First-principles data

| formula | system | theory | remark | result |
|---|---|---|---|---|
| clean Co(0001) surface | reaction WF6 → WF5* + F*, 10 Pa gas pressure, 0.84 nm² cell | transition-state theory on optB88-vdW//r2SCAN+rVV10 | r2SCAN+rVV10 missed its lab check on sticking probabilities; a higher saddle may lie on the way; the product can fall back, so it assumes a further step that takes 1 s | log10 of the site-normalised net rate (s⁻¹) at 150 °C, parallel reactions not considered -6.2; log10 of the site-normalised net rate (s⁻¹) at 250 °C, parallel reactions not considered -7.5; log10 of the site-normalised net rate (s⁻¹) at 350 °C, parallel reactions not considered -8.3; log10 of the site-normalised net rate (s⁻¹) at 450 °C, parallel reactions not considered -8.9 |
| clean Ru(0001) surface | reaction HfCp(OMe)3 → C8H13HfO3* + H* (by C-H scission; HfCp(OMe)3 = (cyclopentadienyl)trimethoxohafnium) at a full inhibitor layer of aniline (bound by aniline → C6H6N* + ½ H2; 1.9 per nm²), 10 Pa gas pressure, 1.57 nm² cell | transition-state theory on r2SCAN+rVV10 | not checked against measurements; assumes that the H is carried off; with estimated vibrations | log10 of the site-normalised net rate (s⁻¹) at 150 °C, parallel reactions not considered 3.5; log10 of the site-normalised net rate (s⁻¹) at 250 °C, parallel reactions not considered 1.7; log10 of the site-normalised net rate (s⁻¹) at 350 °C, parallel reactions not considered 0.5 |
| amorphous TiO2 with 4.1 OH per nm² | reaction [C4H10O3P]* + Ru(tmm)(CO)3 → [C4H10O3P]Ru(tmm)(CO)2* + CO (Ru(tmm)(CO)3 = tricarbonyl(trimethylenemethane)ruthenium) at a full inhibitor layer of butylphosphonic acid (bound by BuPO3H2 + OH* → PC4H10O3* + H2O; 3.4 per nm²), less one molecule per cell,, 1.46 nm² cell, gas at 10 Pa | transition-state theory on HSE06-D3(BJ)//r2SCAN+rVV10 | not checked against measurements; a lower path may exist; a spectator ligand has slipped on or left its metal; from a constrained structure, not a true saddle; one patch of a glass that a learned potential made; the constraint may raise the top; the reference layer relaxed to a lower form; the true top may be higher; with estimated vibrations | log10 of the site-normalised net rate (s⁻¹) at 150 °C, parallel reactions not considered -18.2; log10 of the site-normalised net rate (s⁻¹) at 250 °C, parallel reactions not considered -14.9; log10 of the site-normalised net rate (s⁻¹) at 350 °C, parallel reactions not considered -12.6 |
| clean Cu(111) surface | reaction [C8H17S]* + Ru(tmm)(CO)3 → [C8H17S]Ru(tmm)(CO)2* + CO (Ru(tmm)(CO)3 = tricarbonyl(trimethylenemethane)ruthenium) at a full inhibitor layer of 1-octanethiol (bound by OctSH → C8H17S* + ½ H2; 6.1 per nm²), less one molecule per cell,, 10 Pa gas pressure, 1.48 nm² cell | transition-state theory on r2SCAN+rVV10 | not checked against measurements; a structure isn't fully relaxed; from a constrained structure, not a true saddle; other bonds change too; the final products' energy is unknown; with estimated vibrations | log10 of the site-normalised net rate (s⁻¹) at 150 °C, parallel reactions not considered -32.2; log10 of the site-normalised net rate (s⁻¹) at 250 °C, parallel reactions not considered -26.2; log10 of the site-normalised net rate (s⁻¹) at 350 °C, parallel reactions not considered -22.1 |
| clean Mo(110) surface | reaction MoO2Cl2 → MoO2Cl* + Cl* at a full inhibitor layer of butanal (bound by butanal → C4H7O* + ½ H2; 5.9 per nm²), 10 Pa gas pressure, 1.54 nm² cell | transition-state theory on r2SCAN+rVV10 | not checked against measurements; from a constrained structure, not a true saddle; the adsorbed precursor is ionized, so this holds only at about one per cell; the inhibitors move aside, over an unknown barrier; the product can fall back, so it assumes a further step that takes 1 s; with estimated vibrations | log10 of the site-normalised net rate (s⁻¹) at 250 °C, parallel reactions not considered -19.7; log10 of the site-normalised net rate (s⁻¹) at 400 °C, parallel reactions not considered -18.5; log10 of the site-normalised net rate (s⁻¹) at 550 °C, parallel reactions not considered -17.7 |
| clean (100) surface of TiN | reaction MoCl5 → MoCl4* + Cl* at a full inhibitor layer of bis(dimethylamino)dimethylsilane (bound by SiMe2(NMe2)2 → SiC4H12N* + C2H6N*; 1.1 per nm²), 10 Pa gas pressure, 1.78 nm² cell | transition-state theory on optB88-vdW//r2SCAN+rVV10 | not checked against measurements; from a constrained structure, not a true saddle; other bonds change too; the product can fall back, so it assumes a further step that takes 1 s; with estimated vibrations | log10 of the site-normalised net rate (s⁻¹) at 250 °C, parallel reactions not considered 1.1; log10 of the site-normalised net rate (s⁻¹) at 400 °C, parallel reactions not considered 1.0; log10 of the site-normalised net rate (s⁻¹) at 550 °C, parallel reactions not considered 0.9 |
| methylated amorphous SiO2 (a model of SiOCH), with 2.8 Si-CH3 and 1.4 OH per nm² | reaction O-H* + Ru(PhEt)(Et-chd) → O-Ru(PhEt)(Et-chd·H)* (Ru(PhEt)(Et-chd) = (1-ethyl-1,4-cyclohexadiene)(ethylbenzene)ruthenium) at a full inhibitor layer of bis(dimethylamino)dimethylsilane (bound by SiMe2(NMe2)2 + H* → SiC4H12N* + C2H7N; 0.7 per nm²), 1.45 nm² cell, gas at 10 Pa | transition-state theory on rev-vdW-DF2//r2SCAN+rVV10 | not checked against measurements; one patch of a glass that a learned potential made; the product can fall back, so it assumes a further step that takes 1 s; the slab may have a lower form; with estimated vibrations | log10 of the site-normalised net rate (s⁻¹) at 150 °C, parallel reactions not considered -18.3; log10 of the site-normalised net rate (s⁻¹) at 250 °C, parallel reactions not considered -17.8; log10 of the site-normalised net rate (s⁻¹) at 350 °C, parallel reactions not considered -17.5 |
| clean W(110) surface | reaction AlMe2(OiPr) → AlC4H10O* + CH3* (AlMe2(OiPr) = isopropoxodimethylaluminium) at a full inhibitor layer of butanethiol (bound by BuSH → C4H9* + S* + ½ H2; 2.7 per nm²), less one molecule per cell,, 10 Pa gas pressure, 1.48 nm² cell | transition-state theory on optB88-vdW//r2SCAN+rVV10 | not checked against measurements; the product can fall back, so it assumes a further step that takes 1 s; with estimated vibrations | log10 of the site-normalised net rate (s⁻¹) at 150 °C, parallel reactions not considered -0.2; log10 of the site-normalised net rate (s⁻¹) at 250 °C, parallel reactions not considered -0.2; log10 of the site-normalised net rate (s⁻¹) at 350 °C, parallel reactions not considered -0.2 |
| a-Si3N4 with an areal density of 4.3 per nm² for NH2 and 4.3 per nm² for NH | reaction [CH3O3S]* + HfCp(NMe2)3 → NMe2* + [CH3O3S]Hf(C5H5)(NMe2)2 (HfCp(NMe2)3 = (cyclopentadienyl)tris(dimethylamido)hafnium) at a full inhibitor layer of methanesulfonic acid (bound by MeSO3H + NH2* → CH3SO3* + NH3; 3.4 per nm²), less one molecule per cell,, 10 Pa gas pressure, 1.16 nm² cell | transition-state theory on HSE06-D3(BJ)//r2SCAN+rVV10 | not checked against measurements; a higher saddle may lie on the way; an unconfirmed saddle; its edge-sharing tetrahedra may be unusually reactive; one patch of a glass that a learned potential made; the slab has a lower form; with estimated vibrations | log10 of the site-normalised net rate (s⁻¹) at 150 °C, parallel reactions not considered -32.0; log10 of the site-normalised net rate (s⁻¹) at 250 °C, parallel reactions not considered -26.7; log10 of the site-normalised net rate (s⁻¹) at 350 °C, parallel reactions not considered -23.1 |
| a-HfO2 with an OH site density of 6.7 sites/nm² | reaction O-H* + Hf(OtBu)4 → O-Hf(OtBu)3* + tBuOH (Hf(OtBu)4 = tetrakis(tert-butoxo)hafnium) at a full inhibitor layer of butanethiol (bound by BuSH + OH* → C4H9S* + H2O; 3.3 per nm²), 10 Pa gas pressure, 1.19 nm² cell | transition-state theory on HSE06-D3(BJ)//r2SCAN+rVV10 | not checked against measurements; a surface atom is drawn up, over an unknown barrier; an unconfirmed saddle; crowded by its periodic images; one patch of a glass that a learned potential made; with estimated vibrations | log10 of the site-normalised net rate (s⁻¹) at 150 °C, parallel reactions not considered -13.7; log10 of the site-normalised net rate (s⁻¹) at 250 °C, parallel reactions not considered -12.5; log10 of the site-normalised net rate (s⁻¹) at 350 °C, parallel reactions not considered -11.7 |
| a-Al2O3 with an OH site density of 7.2 sites/nm² | reaction C4H11O3Si* + H* → Si(nBu)(OH)3 at a full inhibitor layer of butyltrihydroxysilane (bound by Si(nBu)(OH)3 + OH* → SiC4H11O3* + H2O; 3.6 per nm²), lateral cell area: 1.11 nm² | transition-state theory on ωB97M-V//r2SCAN+rVV10 | r2SCAN+rVV10 missed its lab check on layers' densities and losses; one patch of a glass that a learned potential made; the slab has a lower form; with estimated vibrations | log10 of the site-normalised net rate (s⁻¹) at 150 °C, parallel reactions not considered -11.7; log10 of the site-normalised net rate (s⁻¹) at 250 °C, parallel reactions not considered -5.8; log10 of the site-normalised net rate (s⁻¹) at 350 °C, parallel reactions not considered -1.8; log10 of the site-normalised net rate (s⁻¹) at 450 °C, parallel reactions not considered 1.0 |
| Si(100)-2×1:H, with a single H on every dimer atom | reaction Si-H* + BuPO3H2 → Si-O2P(OH)Bu* + H2 (BuPO3H2 = butylphosphonic acid), 10 Pa gas pressure, 1.18 nm² cell | transition-state theory on HSE06-D3(BJ)//r2SCAN+rVV10 | r2SCAN+rVV10 missed its lab check on sticking probabilities | log10 of the site-normalised net rate (s⁻¹) at 150 °C, parallel reactions not considered -3.3; log10 of the site-normalised net rate (s⁻¹) at 250 °C, parallel reactions not considered -3.3; log10 of the site-normalised net rate (s⁻¹) at 350 °C, parallel reactions not considered -3.2; log10 of the site-normalised net rate (s⁻¹) at 450 °C, parallel reactions not considered -3.1 |
| hydroxylated monoclinic ZrO2(-111), with 4.5 bridging OH per nm², carrying the product of O-H* + Ru(tmm)(CO)3 → O-Ru(CO)3(tmm·H)* | reaction Ru(CO)3(tmm·H)* + H2 → Ru(CO)2(tmm·H)(H2)* + CO, 10 Pa gas pressure, 1.33 nm² cell | transition-state theory on r2SCAN+rVV10 | not checked against measurements; a lower path may exist; the ligand could probably leave far faster unaided | log10 of the site-normalised net rate (s⁻¹) at 150 °C, parallel reactions not considered -6.8; log10 of the site-normalised net rate (s⁻¹) at 250 °C, parallel reactions not considered -4.4; log10 of the site-normalised net rate (s⁻¹) at 350 °C, parallel reactions not considered -2.7; log10 of the site-normalised net rate (s⁻¹) at 450 °C, parallel reactions not considered -1.6 |
| Cu2O(100) with bridging OH at an areal density of 5.6/nm², standing in for copper's native oxide | reaction HfCl4 → HfCl3* + Cl* at a full inhibitor layer of butanethiol (bound by BuSH + OH* → C4H9S* + H2O; 5.6 per nm²), less one molecule per cell,, 10 Pa gas pressure, 1.43 nm² cell | transition-state theory on HSE06-D3(BJ)//r2SCAN+rVV10 | not checked against measurements; a product has no bond to the surface, and might desorb; a surface atom is drawn up, over an unknown barrier; from a constrained structure, not a true saddle; the top may be a constrained point on the way into the layer; with estimated vibrations | log10 of the site-normalised net rate (s⁻¹) at 150 °C, parallel reactions not considered -4.7; log10 of the site-normalised net rate (s⁻¹) at 250 °C, parallel reactions not considered -3.9; log10 of the site-normalised net rate (s⁻¹) at 350 °C, parallel reactions not considered -3.4 |
| AlN(0001) with θ(NH2) = 0.75 and θ(NH3) = 0.25 per top-layer Al atom | reaction N-H* + RuCpEt(CO)2 → N-Ru(C5H5)(CO)2* + C2H6 (RuCpEt(CO)2 = dicarbonyl(cyclopentadienyl)(ethyl)ruthenium), 10 Pa gas pressure, 1.00 nm² cell | transition-state theory on rev-vdW-DF2//r2SCAN+rVV10 | this method missed its lab check on sticking probabilities; a lower path may exist; the polar slab has an unscreened field; with estimated vibrations | log10 of the site-normalised net rate (s⁻¹) at 150 °C, parallel reactions not considered -26.8; log10 of the site-normalised net rate (s⁻¹) at 250 °C, parallel reactions not considered -21.7; log10 of the site-normalised net rate (s⁻¹) at 350 °C, parallel reactions not considered -18.2; log10 of the site-normalised net rate (s⁻¹) at 450 °C, parallel reactions not considered -15.6 |
| W native oxide, modeled as a-WO3 with 4.1 OH/nm² | reaction [C2H5O]* + MoO2Cl2 → Cl* + [C2H5O]MoO2Cl at a full inhibitor layer of ethanol (bound by EtOH + OH* → C2H5O* + H2O; 3.4 per nm²), less one molecule per cell,, 10 Pa gas pressure, 1.46 nm² cell | transition-state theory on rev-vdW-DF2//r2SCAN+rVV10 | not checked against measurements; from a constrained structure, not a true saddle; one patch of a glass that a learned potential made; the true top may be higher; with estimated vibrations | log10 of the site-normalised net rate (s⁻¹) at 250 °C, parallel reactions not considered -6.1; log10 of the site-normalised net rate (s⁻¹) at 400 °C, parallel reactions not considered -4.9; log10 of the site-normalised net rate (s⁻¹) at 550 °C, parallel reactions not considered -4.1 |